DFT results

* Cr7Ni (Im-3m): RPA@PBEsol (remark: doubtful: it includes the strain energy of another functional's geometry) formation energy 0.08 eV/atom
* rhombohedral CuBiS2 (R-3m): r²SCAN formation energy -0.23 eV/atom [measured: CuBiS2 (Pnma): formation enthalpy = -138.2 kJ/mol (298 K, EMF)]